First-principles data

compound	case	theory	remark	result
bare W(110) surface	reaction C5H14NSi* + H2O → SiMe3(NMe2) + OH* at a full inhibitor layer of (dimethylamino)trimethylsilane (bound by SiMe3(NMe2) → SiC5H14N* + ½ H2; 2.0 per nm²), in-plane cell area 1.48 nm², pressure of the gas 10 Pa	transition-state theory on rev-vdW-DF2//r2SCAN+rVV10	r2SCAN+rVV10 missed its lab check on layers' densities and losses; the loss may only thin the layer	log10 of the net rate per site in s⁻¹ at 150 °C, ignoring competing reactions -2.6; log10 of the net rate per site in s⁻¹ at 250 °C, ignoring competing reactions -2.0; log10 of the net rate per site in s⁻¹ at 350 °C, ignoring competing reactions -1.5; log10 of the net rate per site in s⁻¹ at 450 °C, ignoring competing reactions -1.2
bare Ru(0001) surface	reaction [C5H6O2]H* + Ru(EtCp)2 → [C5H6O2]Ru(EtCp)* + EtCpH (Ru(EtCp)2 = bis(ethylcyclopentadienyl)ruthenium) at a full inhibitor layer of acetylacetone (enol) (bound by Hacac → C5H7O2* + ½ H2; 2.5 per nm²), less one molecule per cell,, in-plane cell area 1.57 nm², pressure of the gas 10 Pa	transition-state theory on rev-vdW-DF2//r2SCAN+rVV10	not checked against measurements; no saddle was found; the products lie above the transition state; with estimated vibrations	log10 of the net rate per site in s⁻¹ at 150 °C, ignoring competing reactions -3.6; log10 of the net rate per site in s⁻¹ at 250 °C, ignoring competing reactions -3.2; log10 of the net rate per site in s⁻¹ at 350 °C, ignoring competing reactions -2.8
a-Si3N4 with 4.3 NH2/nm² and 4.3 NH/nm²	reaction [C2H3O2]* + HfI4 → I* + [C2H3O2]HfI3 at a full inhibitor layer of acetic acid (bound by AcOH + NH2* → C2H3O2* + NH3; 4.3 per nm²), in-plane cell area 1.16 nm², pressure of the gas 10 Pa	transition-state theory on optB88-vdW//r2SCAN+rVV10	not checked against measurements; its edge-sharing tetrahedra may be unusually reactive; one patch of a glass that a learned potential made; the slab has a lower form; with estimated vibrations	log10 of the net rate per site in s⁻¹ at 150 °C, ignoring competing reactions -19.2; log10 of the net rate per site in s⁻¹ at 250 °C, ignoring competing reactions -15.2; log10 of the net rate per site in s⁻¹ at 350 °C, ignoring competing reactions -13.1
amorphous SiO2 with 4.1 OH per nm²	reaction [CH3O3S]* + Hf(NMe2)4 → NMe2* + [CH3O3S]Hf(NMe2)3 (Hf(NMe2)4 = tetrakis(dimethylamido)hafnium) at a full inhibitor layer of methanesulfonic acid (bound by MeSO3H + OH* → CH3SO3* + H2O; 3.4 per nm²), 1.45 nm² cell, gas at 10 Pa	transition-state theory on optB88-vdW//r2SCAN+rVV10	not checked against measurements; an unconfirmed saddle; one patch of a glass that a learned potential made; the separated products may be too high; the slab has a lower form; with estimated vibrations	log10 of the net rate per site in s⁻¹ at 150 °C, ignoring competing reactions -2.6; log10 of the net rate per site in s⁻¹ at 250 °C, ignoring competing reactions -3.2; log10 of the net rate per site in s⁻¹ at 350 °C, ignoring competing reactions -3.5
a-Al2O3 with an OH site density of 7.2 sites/nm²	reaction O-H* + Mo(MeCp)(CO)2(NO) → O-Mo(CO)2(NO)* + MeCpH (Mo(MeCp)(CO)2(NO) = dicarbonyl(methylcyclopentadienyl)(nitrosyl)molybdenum) at a full inhibitor layer of bis(dimethylamino)dimethylsilane (bound by SiMe2(NMe2)2 + H* → SiC4H12N* + C2H7N; 1.8 per nm²), in-plane cell area 1.11 nm², pressure of the gas 10 Pa	transition-state theory on r2SCAN+rVV10	not checked against measurements; an unconfirmed saddle; one patch of a glass that a learned potential made; the slab has a lower form; with estimated vibrations	log10 of the net rate per site in s⁻¹ at 150 °C, ignoring competing reactions -21.2; log10 of the net rate per site in s⁻¹ at 250 °C, ignoring competing reactions -17.6; log10 of the net rate per site in s⁻¹ at 350 °C, ignoring competing reactions -15.1
bare C54 TiSi2(001) surface	reaction Ru(tmm)(CO)3 → Ru(tmm)(CO)2* + CO* (Ru(tmm)(CO)3 = tricarbonyl(trimethylenemethane)ruthenium) at a full inhibitor layer of 3-hexyne (bound by hexyne → C6H9* + H*; 2.6 per nm²), less one molecule per cell,, in-plane cell area 1.57 nm², pressure of the gas 10 Pa	transition-state theory on rev-vdW-DF2//r2SCAN+rVV10	not checked against measurements; other bonds change too; the product can fall back, so it assumes a further step that takes 1 s; the slab has a lower form; with estimated vibrations	log10 of the net rate per site in s⁻¹ at 150 °C, ignoring competing reactions 0.1; log10 of the net rate per site in s⁻¹ at 250 °C, ignoring competing reactions -2.9; log10 of the net rate per site in s⁻¹ at 350 °C, ignoring competing reactions -4.8
a-HfO2 with an OH site density of 6.7 sites/nm²	reaction OH* + PhSH → SPh* + H2O (PhSH = benzenethiol), in-plane cell area 1.19 nm², pressure of the gas 10 Pa	transition-state theory on rev-vdW-DF2//r2SCAN+rVV10	this method missed its lab check on sticking probabilities; an approximate top, which may be no true saddle; one patch of a glass that a learned potential made; the product can fall back, so it assumes a further step that takes 1 s; with estimated vibrations	log10 of the net rate per site in s⁻¹ at 150 °C, ignoring competing reactions -5.8; log10 of the net rate per site in s⁻¹ at 250 °C, ignoring competing reactions -6.0; log10 of the net rate per site in s⁻¹ at 350 °C, ignoring competing reactions -4.6; log10 of the net rate per site in s⁻¹ at 450 °C, ignoring competing reactions -3.6
bare Mo(110) surface	reaction Ru(EtCp)2 → Ru(EtCp)* + EtCp* (Ru(EtCp)2 = bis(ethylcyclopentadienyl)ruthenium) at a full inhibitor layer of bis(dimethylamino)dimethylsilane (bound by SiMe2(NMe2)2 → SiC6H17N2* + ½ H2; 2.0 per nm²), in-plane cell area 1.54 nm², pressure of the gas 10 Pa	transition-state theory on r2SCAN+rVV10	not checked against measurements; from a constrained structure, not a true saddle; the inhibitors move aside, over an unknown barrier; the product can fall back, so it assumes a further step that takes 1 s; with estimated vibrations	log10 of the net rate per site in s⁻¹ at 150 °C, ignoring competing reactions -8.3; log10 of the net rate per site in s⁻¹ at 250 °C, ignoring competing reactions -9.4; log10 of the net rate per site in s⁻¹ at 350 °C, ignoring competing reactions -10.2
clean TiN(100) surface	reaction Ru(tmm)(CO)3 → Ru(tmm)(CO)2* + CO* (Ru(tmm)(CO)3 = tricarbonyl(trimethylenemethane)ruthenium) at a full inhibitor layer of benzotriazole (bound by benzotriazole → C6H4N3* + ½ H2; 5.0 per nm²), in-plane cell area 1.78 nm², pressure of the gas 10 Pa	transition-state theory on r2SCAN+rVV10	not checked against measurements; a surface atom is drawn up, over an unknown barrier; from a constrained structure, not a true saddle; its electronic state is in doubt; the final products' energy is unknown; with estimated vibrations	log10 of the net rate per site in s⁻¹ at 150 °C, ignoring competing reactions -69.2; log10 of the net rate per site in s⁻¹ at 250 °C, ignoring competing reactions -56.5; log10 of the net rate per site in s⁻¹ at 350 °C, ignoring competing reactions -47.7
a-TiO2 with an OH site density of 4.1 sites/nm²	reaction Hf(NO3)4 → Hf(NO3)3* + NO3*, in-plane cell area 1.46 nm², pressure of the gas 10 Pa	transition-state theory on r2SCAN+rVV10	this method missed its lab check on sticking probabilities; a lower path may exist; one patch of a glass that a learned potential made; the product can fall back, so it assumes a further step that takes 1 s	log10 of the net rate per site in s⁻¹ at 150 °C, ignoring competing reactions -1.0; log10 of the net rate per site in s⁻¹ at 250 °C, ignoring competing reactions -1.0; log10 of the net rate per site in s⁻¹ at 350 °C, ignoring competing reactions -3.0; log10 of the net rate per site in s⁻¹ at 450 °C, ignoring competing reactions -4.8